Simulation summary

[SevenNet-0 (machine-learned potential)] Ba3ZrTi2Se9 [P4mm], biaxial ε_∥ = -1.2%, (100) plane: atomic volume = 27.7 A^3/atom
[GGA-PBEsol] half-Heusler TiPtSn, biaxial ε_∥ = +3%, (001) plane: strain energy = 21.51 meV atom⁻¹, mean in-plane stress (negative in compression) = 5.922 GPa
[SevenNet-l3i5 (machine-learned potential)] TeSnO4 [Cmmm]: atomic volume = 13.7 A^3/atom
[PET-OMAD-S (machine-learned potential)] Zn3PbSSe2Te [Pm]: lowest ω_opt(Γ) (< 0 if imaginary) = 33.58 1/cm